Calculated properties

At the HSE06 level, Ca2RuH6(111) (No. 225) (8.2 Å film) shows a surface formation energy of 0.6 J m-2.
At the PBEsol level, a neutral Ga-on-Al antisite (site 1 of 3) in ScGa2Al3N6 (No. 156) (36-atom cell, from the pure elements) shows an E_f of 1.7 eV.